Calculated properties

## SrYAgSe2S [Cmcm]
DFT (r2SCAN) results
electron Frohlich coupling: 1.81
electron polaron binding: 48 meV
electron polaron mass: 0.91 m_e
hole Frohlich coupling: 1.77
hole polaron binding: 47 meV
hole polaron mass: 0.83 m_e